1. PdSn3 [Cmce], (100) surface, ending in 2 Sn over Pd: r2SCAN meta-GGA WF 4.49 eV
2. Ag2HgSnTe2S2 (001) surface [Fmm2], top layer a half layer of Ag, then 2 S: r²SCAN+rVV10 WF 5.25 eV
3. ψ-Au3In2 (10-11) surface, top layer Au, then AuIn2: r2SCAN meta-GGA WF 4.48 eV
4. BaYCoMnO5 (001) surface [Pm], top layer Co, then 2 O: r2SCAN meta-GGA WF 4.38 eV